- C$_9$H$_9$NO$_2$ in P$\bar{1}$, (001) biaxial strain, ε = -2.4%: r2SCAN+D3(BJ) (remark: doubtful) hole effective mass (harmonic mean over directions) 6.781 m_e
- K$_2$PbMnV$_2$O$_8$ in P$\bar{3}$m1, using the K$_2$BaMnV$_2$O$_8$ cell parameters: N12 largest atomic spin magnetic moment 4.387 μ_B